At the scalar-relativistic r2SCAN level, an isolated pair of neutral Ne and Cs atoms (lowest electronic state found, the interaction energy over the bare nuclei's repulsion) (remark: not checked against measurements) shows a screening function (1.2 Å apart) of 0.00641, a screening function (1.3 Å apart) of 0.00487, a screening function (1.4 Å apart) of 0.00375, a screening function (1.5 Å apart) of 0.00291, a screening function (1.6 Å apart) of 0.00224 and a screening function (1.8 Å apart) of 0.00129.
According to scalar-relativistic r2SCAN, a single gas-phase pair of neutral Se and Br atoms (lowest-energy state found, ratio of the interatomic potential to the unscreened nuclear repulsion) (remark: not checked against measurements) has a screening function (0.7 Å apart) of 0.0244, a screening function (0.8 Å apart) of 0.0165, a screening function (0.9 Å apart) of 0.0116, a screening function (1 Å apart) of 0.00839, a screening function (1.1 Å apart) of 0.00608 and a screening function (1.2 Å apart) of 0.00435.
According to scalar-relativistic r2SCAN, an isolated pair of neutral B and As atoms (lowest electronic state found, the interaction energy over the bare nuclei's repulsion) (remark: not checked against measurements) has a screening function (0.1 Å apart) of 0.483, a screening function (0.125 Å apart) of 0.418, a screening function (0.15 Å apart) of 0.362, a screening function (0.2 Å apart) of 0.274, a screening function (0.25 Å apart) of 0.214 and a screening function (0.3 Å apart) of 0.173.
At the scalar-relativistic r2SCAN level, an isolated pair of neutral Li and I atoms (lowest electronic state found, the interaction energy over the bare nuclei's repulsion) (remark: not checked against measurements) shows a screening function (1.4 Å apart) of 0.00467, a screening function (1.5 Å apart) of 0.00275, a screening function (1.6 Å apart) of 0.00116, a screening function (1.8 Å apart) of -0.00118 and a screening function (2 Å apart) of -0.00264.
According to scalar-relativistic r2SCAN, a single gas-phase pair of neutral N and Zr atoms (lowest-energy state found, ratio of the interatomic potential to the unscreened nuclear repulsion) (remark: not checked against measurements) has a screening function (0.15 Å apart) of 0.345, a screening function (0.2 Å apart) of 0.270, a screening function (0.25 Å apart) of 0.217, a screening function (0.3 Å apart) of 0.172, a screening function (0.35 Å apart) of 0.137 and a screening function (0.4 Å apart) of 0.110.
According to scalar-relativistic r2SCAN, a single gas-phase pair of neutral F and Zn atoms (lowest-energy state found, ratio of the interatomic potential to the unscreened nuclear repulsion) (remark: not checked against measurements) has a screening function (1 Å apart) of 0.00897, a screening function (1.1 Å apart) of 0.00527, a screening function (1.2 Å apart) of 0.00273, a screening function (1.3 Å apart) of 0.00105, a screening function (1.4 Å apart) of -4.69e-05 and a screening function (1.5 Å apart) of -0.000734.
At the scalar-relativistic r2SCAN level, a single gas-phase pair of neutral B and Cd atoms (lowest-energy state found, ratio of the interatomic potential to the unscreened nuclear repulsion) (remark: not checked against measurements) shows a screening function (0.4 Å apart) of 0.110, a screening function (0.45 Å apart) of 0.0907, a screening function (0.5 Å apart) of 0.0761, a screening function (0.6 Å apart) of 0.0534, a screening function (0.7 Å apart) of 0.0362 and a screening function (0.8 Å apart) of 0.0245.
At the scalar-relativistic r2SCAN level, a single gas-phase pair of neutral As and Re atoms (lowest-energy state found, ratio of the interatomic potential to the unscreened nuclear repulsion) (remark: not checked against measurements; lacks spin-orbit coupling, which matters here) shows a screening function (1.6 Å apart) of 0.000403, a screening function (1.8 Å apart) of 2.6e-05, a screening function (2 Å apart) of -0.000129 and a screening function (2.2 Å apart) of -0.000173.